DFT results

r2SCAN with the RPA's correction run on hexagonal Ba-Pd-Ga compound BaPd3Ga2 [P6/mmm, #191], neutral Va(Pd) finished: Pd vacancy formation energy with RPA correction = 1.93 eV
r2SCAN with the RPA's correction run on CsCl-type PdY, neutral Va(Pd) finished: Pd vacancy formation energy with RPA correction = 2.03 eV